Computed values

Task: estimate the HSE06 result for a Sr dopant on an Al site in 2H-AlN (charge +2, spin 3/2, about Cs symmetry, nucleus: N with 4 Al at 1.85 to 1.91 Å, 2.78 Å from the atom with the most spin, mean of 2 alike) (remark: the ground state is unsure).
Answer: principal ¹⁴N hyperfine value (smallest in size) 0.22 MHz, principal ¹⁴N hyperfine value (middle in size) 0.26 MHz, principal ¹⁴N hyperfine value (largest in size) 3.63 MHz and core-polarization part of the isotropic ¹⁴N hyperfine coupling -1.08 MHz